crystal  space group  case  theory  remark  result
Ni5Al3  Cmmm  Al vacancy, with the a axis shorter than b  PBEsol + transition-state theory with r²SCAN vibrations  the same calculation in r2SCAN missed its lab check on diffusion in compounds  base-10 logarithm of the b-axis defect diffusivity in cm²/s at 300 °C -19.8
the reaction Mo(CH2CHCH2)4(g) + 2 CH3OH(g) → Mo(s) + 4 CH3CHCH2(g) + 2 HCHO(g)  -  -  ωB97M(2) with measured sublimation enthalpies  the same calculation in ωB97M-V missed its lab check  298 K reaction enthalpy -0.30 eV
uncovered (0001) face of cobalt  -  surface Co atom (bonded to 9 Co, and to C of the adsorbate; 0.1 Å above the adsorbate-free surface's top heavy atom; one of 2 alike) beside reacted RuCp2 (split into C10H9Ru (on Co) and H (on Co)), coverage 1.19 per nm²  RPBE ΔSCF on r²SCAN+rVV10 geometries  its lab check passed, but had no case like this; its calibration, in a metal, may not carry over; other products may be lower; about the mean of a spin-split line  Co 2p3/2 BE (vs. E<sub>F</sub>, one-point calibration to experiment) 778.08 eV
Ni_6 cluster adsorbed on bare tetragonal W<sub>2</sub>N(001) adopting the β-Mo<sub>2</sub>N structure  -  unreacted with the surface  RPBE  the same calculation in r2SCAN+rVV10 missed its lab check; rests on an intact structure that is metastable against reacting with the surface; the surface is metastable, as it has a lower form; the flat form isn't level  energy of the heaped or upright form less the flat-lying form 1.89 eV
Co<sub>2</sub>(CO)<sub>8</sub> adsorbed on the hydroxylated α-Al<sub>2</sub>O<sub>3</sub> (0001) surface (15.3 bridging OH nm⁻²)  -  coverage 0.73 per nm², intact  ωB97M-V//r²SCAN+rVV10  not checked against measurements  E<sub>ads</sub> (negative for stable adsorption) -0.62 eV
wurtzite AlN alloyed with Gd at 33.3% of the cation sites  -  (0001) film at -2% biaxial strain, one quasi-random Al32Gd16N48 cell  LDA  the same calculation in r2SCAN+rVV10 missed its lab check  squared thickness-mode coupling factor k_t² 6.4 %
gas-phase reaction VCl3(SH) → VCl3 + SH  -  -  a collision-limit estimate on PBE0-D3(BJ)  not checked against measurements  maximum possible log10 k∞ at 200 °C, k∞ in s⁻¹ -6.7; maximum possible log10 k∞ at 300 °C, k∞ in s⁻¹ -2.5; maximum possible log10 k∞ at 400 °C, k∞ in s⁻¹ 0.4
amorphous InGaZnO4 (cooled at 270 K/ps)  -  O atom (bonded to 2 In and 1 Ga; 2.52 Å from the defect) at an O vacancy holding two H (charge 0; as two H on metals; the missing O was bonded to 2 In and 2 Ga; nearest metals Ga at 1.8 Å, In at 2.1 Å, Ga at 2.4 Å, In at 2.5 Å and In at 3.6 Å)  HSE06 on r²SCAN geometries  such values missed their lab check; a learned potential made the glass  ¹⁷O NMR quadrupolar coupling parameter C_Q 4.85 MHz